Computed values

Q: What does HSE give for the Mg<sub>Hf</sub>–Al<sub>Hf</sub> center in baddeleyite-type HfO<sub>2</sub> (remark: the host may rearrange around Al_Hf–Mg_Hf(0); the host may rearrange around Al_Hf(+1); the host may rearrange around Mg_Hf(+2))?
A: The binding energy E<sub>b</sub> (Fermi level at the host's own trapped hole's level, positive means attraction) is 0.18 eV.

Q: What does HSE give for the Va<sub>O</sub>–Va<sub>Al</sub> center in theta-Al<sub>2</sub>O<sub>3</sub>?
A: The binding energy E<sub>b</sub> ((Va<sub>Al</sub>-Va<sub>O</sub>)[+2] from Va<sub>Al</sub>[0] + Va<sub>O</sub>[+2], positive means attraction) is 1.60 eV, the binding energy E<sub>b</sub> ((Va<sub>Al</sub>-Va<sub>O</sub>)[+1] from Va<sub>Al</sub>[-1] + Va<sub>O</sub>[+2], positive means attraction) is 2.68 eV and the binding energy E<sub>b</sub> ((Va<sub>Al</sub>-Va<sub>O</sub>)[0] from Va<sub>Al</sub>[-2] + Va<sub>O</sub>[+2], positive means attraction) is 3.73 eV.

Task: estimate the r²SCAN result for the Va<sub>Zr</sub>–Va<sub>O</sub> center in baddeleyite (ZrO<sub>2</sub>) (remark: the host may rearrange around v_O–v_Zr(+2); a lower state of v_O–v_Zr(+2) may be missing; the host may rearrange around v_Zr(0); v_Zr can rearrange into a lower defect).
Answer: binding energy E<sub>b</sub> ((Va<sub>O</sub>-Va<sub>Zr</sub>)[+2] from Va<sub>O</sub>[+2] + Va<sub>Zr</sub>[0], positive means attraction) 0.85 eV

Q: What does HSE give for the Si<sub>In</sub>–C<sub>O</sub> center in bixbyite In<sub>2</sub>O<sub>3</sub> [Ia-3, cubic] (remark: C_O–Si_In(+3) has rearranged away from the named sites)?
A: The binding energy E<sub>b</sub> (Fermi energy at the conduction band edge, positive means attraction) is 1.29 eV and the binding energy E<sub>b</sub> (neutral pair from neutral constituents, positive means attraction) is 1.29 eV.

Task: estimate the PBE0 result for the Ta<sub>Hf</sub>–Al<sub>Zr</sub> center in HfZrO<sub>4</sub> [Pc, monoclinic] (an ordered alloy) (remark: the host may rearrange around Al_Zr–Ta_Hf(+2); the host may rearrange around Al_Zr(+1)).
Answer: binding energy E<sub>b</sub> ((Al<sub>Zr</sub>-Ta<sub>Hf</sub>)[+2] from Al<sub>Zr</sub>[+1] + Ta<sub>Hf</sub>[+1], positive means attraction) 0.10 eV

Q: What does PBE0 give for the Ti<sub>Ga</sub>–C<sub>O</sub> center in monoclinic Ga<sub>2</sub>O<sub>3</sub>?
A: The binding energy E<sub>b</sub> ((C<sub>O</sub>-Ti<sub>Ga</sub>)[+1] from C<sub>O</sub>[0] + Ti<sub>Ga</sub>[+1], positive means attraction) is -0.02 eV and the binding energy E<sub>b</sub> ((C<sub>O</sub>-Ti<sub>Ga</sub>)[-1] from C<sub>O</sub>[-1] + Ti<sub>Ga</sub>[0], positive means attraction) is 0.71 eV.

Task: estimate the HSE result for the Si<sub>C</sub>–B<sub>C</sub> center in cubic diamond (C).
Answer: binding energy E<sub>b</sub> (Fermi energy at the valence band edge, positive means attraction) 0.65 eV, binding energy E<sub>b</sub> (Fermi energy at mid-gap, positive means attraction) -1.20 eV, binding energy E<sub>b</sub> (Fermi energy at the conduction band edge, positive means attraction) -1.20 eV and binding energy E<sub>b</sub> (neutral pair from neutral constituents, positive means attraction) 0.30 eV

Q: What does HSE give for Ge on Si's site next to Ge on Si's site in diamond cubic Si [Fd-3m]?
A: The binding energy E<sub>b</sub> ((Ge<sub>Si</sub>-Ge<sub>Si</sub>)[0] from Ge<sub>Si</sub>[0] + Ge<sub>Si</sub>[0], positive means attraction) is 0.00 eV.

Task: estimate the HSE result for the H<sub>i</sub>–Si<sub>Y</sub> center in C-type Y<sub>2</sub>O<sub>3</sub> (remark: Si_Y–H_i(-2) has rearranged away from the named sites; some electrons of Si_Y(-2) may be the host's own).
Answer: binding energy E<sub>b</sub> (Fermi energy at the conduction band edge, positive means attraction) -0.38 eV

Task: estimate the PBE0 result for B on Si's site next to B on Si's site in beta-Si3N4 [P63/m].
Answer: binding energy E<sub>b</sub> ((B<sub>Si</sub>-B<sub>Si</sub>)[-1] from B<sub>Si</sub>[-1] + B<sub>Si</sub>[0], positive means attraction) 0.36 eV and binding energy E<sub>b</sub> ((B<sub>Si</sub>-B<sub>Si</sub>)[-2] from B<sub>Si</sub>[-1] + B<sub>Si</sub>[-1], positive means attraction) -0.75 eV

Task: estimate the PBE0 result for the H<sub>i</sub>–C<sub>Si</sub> center in α-quartz SiO<sub>2</sub> [P3<sub>2</sub>21, trigonal].
Answer: binding energy E<sub>b</sub> ((C<sub>Si</sub>-H<sub>i</sub>)[+1] from C<sub>Si</sub>[0] + H<sub>i</sub>[+1], positive means attraction) 1.18 eV and binding energy E<sub>b</sub> ((C<sub>Si</sub>-H<sub>i</sub>)[-1] from C<sub>Si</sub>[0] + H<sub>i</sub>[-1], positive means attraction) 1.53 eV

Q: What does r²SCAN give for the N<sub>i</sub>–S<sub>N</sub> center in w-AlN?
A: The binding energy E<sub>b</sub> ((S<sub>N</sub>-N<sub>i</sub>)[+1] from S<sub>N</sub>[+1] + N<sub>i</sub>[0], positive means attraction) is -0.30 eV and the binding energy E<sub>b</sub> ((S<sub>N</sub>-N<sub>i</sub>)[0] from S<sub>N</sub>[+1] + N<sub>i</sub>[-1], positive means attraction) is 0.85 eV.